Pt2PdMn3 (P3m1, no. 156) by LDA (remark: not the ground state) -> N(E) within ~0.2 eV of E_F 1.277 states/eV per atom, spin polarisation of the electronic states near the Fermi level 22.24 %, largest single-site spin moment (m_max) 3.483 μB
Ir2CoPt (P4mm, no. 99), 90° spiral spin structure by LDA -> net spin moment 0.00 μ_B/atom